{"formula": "indium vacancy with 2 incorporated hydrogen atoms near the interface of amorphous HfO2 on amorphous In3GaZn2O8", "case": "3.2 Å into the amorphous In3GaZn2O8 from interface 1", "xc": "HSE06", "remark": "one site in one model; not checked against measurements", "passivation energy with respect to molecular H2 for EF at midgap of amorphous In3GaZn2O8 (exothermic < 0) [eV]": -4.35}
{"formula": "SnP3", "sg": "R-3m", "case": "r2SCAN structure", "xc": "r²SCAN + Boltzmann transport with a constant mean free path", "remark": "this method missed its lab check", "apparent Hall density at T = 295 K based on the magnitude of the average RH [×10²² cm⁻³]": 2.73, "Hall mobility at 295 K divided by the mean free path in nm [cm²/(V s)]": 0.837}
{"formula": "a single Ir adatom on Ir(111) with Mn in a quarter of its top layer", "xc": "RPBE", "remark": "the same calculation in r2SCAN+rVV10 missed its lab check on metal adatoms; the added element's arrangement is assumed", "adatom adsorption energy E_ads (gas-phase atom as zero, negative if bound) [eV]": -5.150}
{"formula": "HfZrO4", "sg": "Cmmm", "case": "Ti on the Zr site (TiZr), in the growth that favours it most, with chemical potentials relative to the elements of -7.8 eV for Ti and -9.04 eV for Zr", "xc": "r²SCAN with HSE06 band edges", "remark": "the host itself is unstable; the chemical potentials are unsure; not checked against measurements", "E_f(q = +2, EF = E_VBM) [eV]": -0.46, "E_f(q = 0, EF = E_VBM) [eV]": 0.18, "E_f(q = -1, EF = E_VBM) [eV]": 4.03, "E_f(q = -2, EF = E_VBM) [eV]": 8.94, "E_form (EF at midgap) [eV]": 0.18}